Computed values

Task: estimate the GGA-PBE result for rhombohedral YSc3In4O12 (R3, #146).
Answer: mixing enthalpy with respect to R3c ScInO3 and R3c YInO3 7.835 meV per atom